Compound  Space group  System  Functional  Remark  Formation energy [eV]
Ti3TaNb2Ru6  P-3m1  neutral Ti-on-Nb antisite (Ti_Nb), 36-atom supercell, elemental reference states  r2SCAN meta-GGA  -  -1.35
Nb2CuSn  P4/mmm  neutral Nb vacancy defect (Vac_Nb), 32-atom supercell, elemental reference states  DFT (PBEsol)  -  1.34
Sc8C3O  R-3m  neutral interstitial C (C_i), 48-atom supercell, elemental reference states  r2SCAN meta-GGA  -  -1.95
TiNi6Zn  P4/mmm  neutral Ti vacancy defect (Vac_Ti), 32-atom supercell, elemental reference states  r2SCAN meta-GGA  -  3.82
CrRu2Co  P4/mmm  neutral Co vacancy, 32-atom cell, from the pure elements  DFT (PBEsol)  -  2.70
Rh6B2Sn3Bi2  P-62m  neutral B vacancy defect (Vac_B) (site 2 of 2), 26-atom supercell, elemental reference states  r2SCAN+SOC  -  1.66
Al8P6AsSb  Amm2  neutral Al vacancy defect (Vac_Al) (next to 1 As and 3 P), 32-atom supercell, elemental reference states  r2SCAN meta-GGA  -  4.97
Y3Pt2Zn9  C2/m  neutral Y vacancy defect (Vac_Y) (next to 4 Pt and 12 Zn), 28-atom supercell, elemental reference states  HSE06 hybrid DFT  doubtful: it includes the strain energy of another functional's geometry  2.87
cadmium selenide (CdSe)  R3m  neutral Se vacancy defect (Vac_Se) (site 3 of 3), Cd-rich limit, 42-atom supercell  SCAN+rVV10  doubtful: it includes the strain energy of another functional's geometry  1.88
Zr3TiTe8  C2/m  neutral Te vacancy (site 3 of 4), 24-atom cell, from the pure elements  rVV10  -  2.77
SrZnC2N4  P2_1/m  neutral Sr vacancy defect (Vac_Sr), 32-atom supercell, elemental reference states  DFT (PBEsol)  -  7.79
VPO4F  P-1  neutral P-on-vanadium antisite (P_V) (site 2 of 2), 28-atom supercell, elemental reference states  r2SCAN+rVV10  -  3.01
Sc4AgCu2Al  R-3m  neutral Al vacancy defect (Vac_Al), 32-atom supercell, elemental reference states  DFT (PBEsol)  -  1.68
Ti5TaAl6  Cmmm  neutral Al-on-Ti antisite (Al_Ti) (next to 8 Al, 1 Ta and 3 Ti), 36-atom supercell, elemental reference states  DFT (PBEsol)  -  0.26
Sc5BiSe4  Immm  neutral Sc vacancy defect (Vac_Sc) (site 2 of 3), 30-atom supercell, elemental reference states  SevenNet-0 (machine-learned potential)  -  0.65
CaFeIrP2  I-4m2  neutral Ir vacancy defect (Vac_Ir), 25-atom supercell, elemental reference states  DFT-LDA  doubtful: it includes the strain energy of another functional's geometry  1.02